Calculated properties

## rhombohedral Ga₃PO₇ (112̄0)/cubic Si (111) stack
r2SCAN+rVV10 with HSE06 band edges results
barrier height for holes going from the film to the substrate: -3.22 eV
barrier height for electrons going from the substrate to the film: 1.13 eV

## Zr₂Ga in contact with Si (110)
r2SCAN with HSE06 band edges results
remark: this method failed its lab check
electron barrier height: 0.29 eV
hole barrier height: 0.83 eV

## tetragonal NaMgAs (001)/cubic PbSe (100) stack
r2SCAN+rVV10 with HSE06 band edges results
barrier height for holes going from the film to the substrate: -0.34 eV

## tetragonal CuGaTe₂ (110)/cubic AlSb (110) stack
r2SCAN+rVV10 with HSE06 band edges results
barrier height for holes going from the film to the substrate: 0.08 eV

## CaFe2O4-type SrIn₂O₄ (001)/tetragonal Cs₂HgO₂ (001)
r2SCAN+rVV10 results
work of separation W_sep: 0.59 J/m^2
shortest interatomic distance across the interface: 2.44 Å
potential step due to the interface dipole: 2.62 eV

## ZrZn in contact with β-Ga₂O₃ (001)
r²SCAN results
interfacial energy σ: -2.29 J/m^2

## In (001)/1L ZrS₂
r2SCAN+rVV10 with HSE06 band edges results
remark: this method failed a lab check: a barrier's change between two contacts, against spectra
electron barrier height: 0.315 eV
hole barrier height: 1.671 eV

## chalcopyrite AgAlTe₂ (110)/cubic InAs (110)
r2SCAN+rVV10 results
ideal work of separation: 1.04 J/m^2
shortest interatomic distance across the interface: 2.45 Å
interface dipole barrier: 0.12 eV